Simulation summary

According to DFT-PBEsol, the orthorhombic PdSi(010) surface (3.5 Å thick film) has a work function of 4.67 eV.

According to HSE06@PBE, the ordered Mg0.5Zn0.5O(11-20) surface (space group R-3m) (6.0 Å thick film) has an electron affinity of 3.45 eV.